DFT results

Crystal, Symmetry, Case, Functional, Remark, Binding energy of one added H atom [eV], Volume that one added H atom takes up [Å³], Change of the cell's net moment with one H atom added [μB]
AlGa₂Zr, #123, H interstitial defect, r2SCAN, -, -0.72, 8.3, 0.00
PdGa, P213, interstitial H, r2SCAN, -, -0.69, 4.2, 0.00
AlB2-type tantalum diboride, -, H interstitial defect, r2SCAN, -, -2.64, 3.5, 0.00
NdMg, Pm-3m, interstitial H, r2SCAN, 4f moments left out, 0.65, -1.7, 0.00
C14 Mg₂Sr, #194, H interstitial defect, r2SCAN, -, 0.31, 0.6, 0.00
Ir₂PaSi₂, #139, H interstitial defect, r2SCAN, -, -0.65, 1.9, 0.00
CoNdSi₃, #107, H interstitial defect, r2SCAN, 4f moments left out, -0.53, 3.2, 0.00
Al₄Th, #74, H interstitial defect, BEEF-vdW, -, -0.16, 1.5, 0.00
Pr2Rh3Ge5, Ibam, interstitial H, r2SCAN, 4f moments left out, -0.30, 3.6, 0.01
PtZrGe, #62, H interstitial defect, r2SCAN, -, -0.48, 2.3, 0.00
InPtTh, #189, H interstitial defect, r2SCAN, -, 0.15, 4.6, 0.00
DyRu2Si2, I4/mmm, interstitial H, r2SCAN, 4f moments left out, -0.08, 1.9, 0.00